Simulation summary

Task: estimate the PBE result for a (010) thin film of titanium monosilicide (thickness: approx. 7 Å).
Answer: unit cell dimension a 5.008 Å, cell length b 6.532 Å, average distance from each atom to its closest neighbor 2.456 Å and vertical distance between the top and bottom atoms 5.681 Å

Task: estimate the PBEsol result for B$_2$Te$_5$ [I4/m].
Answer: unit cell dimension a 7.647 Å and unit cell dimension c 6.088 Å